| compound | space group | functional | remark | spin magnetic moment of Ir [Bohr magnetons] | expt. |
|---|---|---|---|---|---|
| cubic perovskite BaIrO3 | - | RPBE | - | 0.17 | - |
| honeycomb Na2IrO3 | - | LDA | - | 0.43 | ordered moment 0.22 μB (for Ir, zigzag order, neutron diffraction) |
| CsCl-type ZrIr | - | r2SCANh | - | 0.38 | - |
| cubic HoIr | Pm-3m | LAK | 4f moments left out | 0.56 | - |